Computed values

β-Si3N4, C at the N position complexed with C at the Si position, charge 0, spin 1/2, on the N site with 3 Si at a mean 1.73 Å, about Cs symmetry, nucleus: Si with 3 N at 1.73 to 1.75 Å and 1 C at 1.86 Å, 1.86 Å from the atom with the most spin
functional: DD-PBE0 on HSE06 geometries
local spin population from Voronoi analysis: 0.016 electrons

cristobalite-like GeSe2 (space group I-42d, tetragonal), Mg interstitial defect
functional: HSE06 hybrid DFT
remark: a further charge may be stable; a lower state may be missing; this method missed its lab check
max. stable charge state q: 2 e
lowest stable net charge: 0.00 e

reaction cyclo[CH(SiCl)CHCHCHCH]* → cyclo[CH(Si)CHCHCHCH]* + Cl* on Si-terminated hexagonal MoSi2(10-11)
functional: rev-vdW-DF2
remark: this method missed its lab check
activation energy (Ea) relative to the adsorbed reactant state: 0.30 eV

SnO2 (P42/mnm) with W on 2.08% of the Sn sites (5.7×10²⁰ cm⁻³), periodic array of neutral dopants, at the undoped r2SCAN lattice, no spin-orbit coupling
functional: TASK on r2SCAN geometries
remark: not checked against measurements; dopant states pin the Fermi level, so the carrier count is an estimate
mean energy of the lowest minority-spin W d level in the conduction band (above the valence band edge): 4.24 eV
bottom of the lowest minority-spin W d level in the conduction band (above the valence band edge): 4.12 eV
top of the lowest minority-spin W d level in the conduction band (above the valence band edge): 4.36 eV
filling of the lowest minority-spin W d level in the conduction band: 0.0 %
share on W of the lowest minority-spin W d level in the conduction band: 58 %

Ge(100)-(2×1), with one Cl on each dimer atom, etch step (*Ge)2GeCl2 + H(g) → (*Ge)GeHCl2 + *Ge• (H• breaking the Ge-Ge back bond; once the site has reacted with 1 Cl2), 1.28 nm² cell
functional: HSE06-D3(BJ)//r2SCAN+rVV10
remark: not checked against measurements; includes the strain of a crowded layer; its electronic state is in doubt
reaction energy ΔEr from the isolated reactants to the product: -1.90 eV
energy of reaction at the most stable site found, referenced to the separated reactants: -1.94 eV

Si2H6* → SiH3SiH2* + H* on Mo(110) precovered with 7.1 F/nm², 1.12 nm² of surface per periodic cell
functional: harmonic transition-state theory on RPBE//rev-vdW-DF2
remark: the layer rearranges into a higher form than its reference, and a lower one may exist; an adsorbate has partly split; the barrier may be far too high, as the path may not begin at the reactant's lowest pose
log10 of the backward rate constant in site⁻¹ s⁻¹ at 300 °C and unit coverages: 0.0

a-SiCN:H with 39 at.% H (modeled as Si36N22C28H54), reaction Si-N + CH3OH → Si-OCH3 + H-N of one molecule with one Si-N bond, cleavage of one typical 1.77 Å bond between the attacked Si (bonded to 1 N, 3 C) and N (bonded to 3 Si, at 113° and 119° to the cleaved bond)
functional: r2SCAN+rVV10
remark: this method missed its lab check on reaction energies; the glass is a bond-switching model
ΔrE relative to the infinitely separated molecule and glass, negative if exoergic: 0.44 eV

N1 Ti1 (space group Fm-3m, cubic), silicon impurity atoms dissolved, rich conditions defined by equilibrium with the elemental solids or by vacancy formation energies falling to zero, other intermetallic or compound phases disregarded
functional: r2SCAN meta-GGA
remark: not checked against measurements
activation energy for interstitial diffusion at equilibrium under Ti-rich conditions, referenced to the most stable site: 7.68 eV
activation energy for interstitial diffusion at equilibrium under N-rich conditions, referenced to the most stable site: 9.89 eV

gas-phase reaction Mo(PF3)6 → Mo(PF3)5 + PF3
functional: PBE0-D3(BJ)
remark: this method missed its lab check
bond dissociation enthalpy (BDE) at 298 K: 188.4 kJ mol⁻¹
ΔrS(298 K, 1 bar): 205 J/(mol K)

Zn + Mo system (two neutral atoms in free space), head-on approach along the lowest potential curve found, at the stated c.m. energy
functional: scalar-relativistic PBE0
remark: not checked against measurements
distance of closest approach at 1000 eV: 0.609 Å
distance of closest approach at 3000 eV: 0.4326 Å

H_i in a-Ga-Zn-O (Ga:Zn = 1:2), sample-averaged
functional: HISS
remark: a learned potential made the glass; the activation energy is too high, to judge by measurements
activation energy for long-range migration out of the deepest trap site, charge +1: 1.59 eV

clean (0001) surface of cobalt, inhibitor layer of acetic acid (bound by AcOH → C2H3O2* + ½ H2), cell footprint 1.47 nm²
functional: rev-vdW-DF2//r2SCAN+rVV10
remark: r2SCAN+rVV10 missed its lab check on layers' densities and losses
saturation coverage, until sites run out or further molecules gain over 0.9 eV less than the first: 6.8 molecules per nm²